compound	space group	case	theory	remark	result	expt.
enargite-type Cu3PS4	-	substitutional tellurium on the copper site (Te_Cu) (site 1 of 2), 1-in-12 replacement	vdW-DF-C09	doubtful: it includes the strain energy of another functional's geometry	substitution energy 2.77 eV	-
ZnSnSb2	I-42d	Mg substituting for Zn, 1 in 10	TPSSh	-	computed widest gap near the Fermi level 0.519 eV; computed gap between filled and empty levels 0.519 eV	undoped ZnSnSb2 (chalcopyrite, I-42d): band gap 0.4 eV (298 K)
cubic Al12Ti(001) surface	#204	7.6 Å thick layer	PBEsol	-	surface energy 1.12 J/m2	-
orthorhombic HIOPb(010) surface	#62	4.2 Å thick layer	HSE06	-	surface energy 0.13 J/m2	-
B4AlP3As2	Imm2	-	SCAN	doubtful: it includes the strain energy of another functional's geometry	formation energy -0.27 eV/atom	-
hexagonal Eu(0001) surface	#194	12.2 Å thick layer	PBEsol	-	work function 2.83 eV	Eu (bcc, Im-3m): work function 2.5 eV
hexagonal LaMn6P8Rh6Sc	#187	-	r2SCAN	doubtful: it includes the strain energy of another functional's geometry	formation energy -0.77 eV/atom	-
CGaTa2 MAX phase	-	substitutional zirconium on the tantalum site (Zr_Ta), 1-in-16 replacement	HSEsol	-	density of states within about 0.4 eV of the Fermi level 0.280 states/eV per atom	-
rhombohedral Mo3Ta2	#166	-	AM05	-	density of states within about 0.2 eV of the Fermi level 0.475 states/eV per atom	-
orthorhombic CuF6Sr2	#64	substitutional aluminum on the copper site (Al_Cu), 1-in-4 replacement	r2SCAN	-	net spin moment of the cell 2 μB; largest spin moment on one atom 0.765 μB	-
monoclinic CoCu10Ru	#8	-	PET-OMat-S (machine-learned potential)	-	bulk modulus 153 GPa	-
Al4PAsSb2	Cm	-	HSE06	-	lattice constant a 13.73 Å; lattice constant b 4.146 Å; lattice constant c 7.196 Å; density 3.766 g/cm³; mean distance to the nearest neighbour 2.470 Å; β of the conventional cell 100.0 °	-